FeNi2Pt2 (R3m), (11-20)-oriented surface, slab thickness = 9.3 Å by r²SCAN+rVV10 (remark: doubtful: it includes the strain energy of another functional's geometry) → surface energy 2.46 J/m²
InNi2Te (Pbcm), (010)-oriented surface, slab thickness = 10.2 Å by r²SCAN → surface energy 0.84 J/m²
YScPd2Ga2 (P-3m1), (11-20) surface, 8.8 Å film by PBEsol → surface energy 1.67 J/m²
AgAl3Ni2 (P4/mmm), (110)-oriented surface, slab thickness = 4.1 Å by MACE-MPA-0 (machine-learned potential) → surface energy 1.36 J/m²
MgLa3Al2 (P4/mmm), (110) surface, 10.6 Å film by rev-vdW-DF2 (remark: doubtful: it includes the strain energy of another functional's geometry) → surface energy 1.00 J/m²
Al2Co3Mo3 (R32), (10-10)-oriented surface, slab thickness = 4.0 Å by MACE-MPA-0 (machine-learned potential) → surface energy 2.09 J/m²
Ba2Sb2Sr (P-3m1), (10-10)-oriented surface, slab thickness = 9.9 Å by PBEsol → surface energy 0.73 J/m²
ScHfSn (P4/nmm), (100) surface, 12.5 Å film by PBEsol → surface energy 1.69 J/m²
Pd3Sb2 (Ibam), (010)-oriented surface, slab thickness = 16.3 Å by HSEsol (remark: doubtful: it includes the strain energy of another functional's geometry) → surface energy 0.72 J/m²
O4TiZr (I4_1md), (110)-oriented surface, slab thickness = 7.1 Å by r²SCAN → surface energy 1.13 J/m²
CuNiSn2 (P-3m1), (10-10)-oriented surface, slab thickness = 13.9 Å by PBEsol → surface energy 1.17 J/m²
AuCuSi2Y2 (P-6m2), (11-20)-oriented surface, slab thickness = 4.2 Å by PET-MAD-S 1.6 (machine-learned potential) → surface energy 1.49 J/m²
Mg2NiAg (P4/mmm), (110) surface, 19.5 Å film by r²SCAN → surface energy 1.15 J/m²
Pb5S6Sn (C2/m), (010)-oriented surface, slab thickness = 18.7 Å by LDA (remark: doubtful: it includes the strain energy of another functional's geometry) → surface energy 0.56 J/m²
SrCoNiP2 (I-4m2), (100) surface, 3.8 Å film by PBEsol → surface energy 1.18 J/m²
CaI4Li2 (C2/m), (110)-oriented surface, slab thickness = 8.6 Å by SevenNet-0 (machine-learned potential) → surface energy 0.13 J/m²